First-principles data

NiAs-type NbS (P6₃/mmc) / PBEsol / electronic density of states near the Fermi level (within about 0.2 eV): 0.661 states/eV per atom / mean Fermi velocity ⟨vF⟩: 5.216 10⁵ m/s
hexagonal As1 Cr1 Ti1 (P6̄2m) / PBEsol / electronic density of states near the Fermi level (within about 0.2 eV): 0.594 states/eV per atom
rhombohedral Ag1 Bi4 Cu2 (R3̄m) / PBEsol / electronic density of states near the Fermi level (within about 0.2 eV): 0.442 states/eV per atom / shear modulus (VRH average): 14.10 GPa / Hill-averaged Young's modulus: 39.77 GPa / elastic tensor component C11: 93.55 GPa / elastic tensor component C12: 63.41 GPa / elastic tensor component C13: 66.18 GPa
trigonal Sb1 Se2 (P3̄m1) / TASK / electronic density of states near the Fermi level (within about 0.2 eV): 0.525 states/eV per atom / mean Fermi velocity ⟨vF⟩: 4.661 10⁵ m/s
TaRhNi4 (F-43m), -2% biaxial strain in the (111) plane / optB88-vdW / electronic density of states near the Fermi level (within about 0.2 eV): 1.064 states/eV per atom
cubic Ba1 Ca1 O6 Ru1 Sr1 (F4̄3m) / HSE06 (remark: not the ground state) / electronic density of states near the Fermi level (within about 0.2 eV): 0.374 states/eV per atom / spin polarisation near the Fermi level: 100 % / maximum spin magnetic moment on a single atom: 1.288 μB
monoclinic Ag2 Cu1 La2 (C2/m) / r2SCAN / electronic density of states near the Fermi level (within about 0.2 eV): 0.764 states/eV per atom
orthorhombic ordered Sn₀.₅Si₀.₅C (Pmm2) / LDA / electronic density of states near the Fermi level (within about 0.2 eV): 0.326 states/eV per atom / mean Fermi velocity ⟨vF⟩: 6.102 10⁵ m/s
monoclinic Cr1 Si1 (P2₁/c), uniaxial [100] strain of -1% / PBEsol / electronic density of states near the Fermi level (within about 0.2 eV): 0.672 states/eV per atom / strain energy per atom: 1.376 meV/atom / uniaxial stress (tension positive): -3.904 GPa
rhombohedral Au1 Bi4 Pd2 (R3̄m), at 2 GPa / mBEEF / electronic density of states near the Fermi level (within about 0.2 eV): 0.370 states/eV per atom
orthorhombic Mo1 Se4 Ti1 (Cmm2), lattice parameters set to WMoSe₄ values / HSE06 / electronic density of states near the Fermi level (within about 0.2 eV): 0.256 states/eV per atom
tetragonal Ni1 Pt2 Y1 (P4/mmm) / WC / electronic density of states near the Fermi level (within about 0.2 eV): 0.795 states/eV per atom / mean Fermi velocity ⟨vF⟩: 3.127 10⁵ m/s / spin polarisation near the Fermi level: -38.45 % / maximum spin magnetic moment on a single atom: 0.335 μB